DFT results

* Mo (110), bare, reaction MoOF4 → MoF4* + O* at a full inhibitor layer of butanethiol (bound by BuSH → C4H9S* + ½ H2; 5.9 per nm²), less one molecule per cell,, lateral cell area: 1.54 nm²: rev-vdW-DF2//r²SCAN+rVV10 (remark: not checked against measurements; the inhibitors move aside, over an unknown barrier) adsorbed-product state energy with respect to the isolated reactants -2.85 eV
* reaction Ru(PF3)* → Ru* + PF3* on Ru(0001) precovered with 5.9 CO per nm², simulation cell of 1.02 nm² in the surface plane: r²SCAN+rVV10//rev-vdW-DF2 (remark: this method puts whole depositions too far uphill) reaction energy E_rxn, non-interacting separate adsorbates -0.14 eV